Computed values

r2SCAN meta-GGA gives fcc iridium (100) surface beneath a thin melt-quenched layer of TaN (layer with 44 atoms nm⁻², mean of 2 structures, cell cross-section 118 Å²) (remark: a learned potential made the layer) an average interfacial Ir-Ta bond length (added atoms to substrate) of 2.80 angstrom.